1. SbSeBr (space group P3m1): DFT-HSE06 calculated band gap 1.34 eV [expt.: SbSeBr (Pnma): band gap 1.92 eV (single crystal, photoconductivity spectrum)]
2. Zr3Sc2Sb3 (space group P63/mcm): DFT-PBEsol calculated band gap 0.00 eV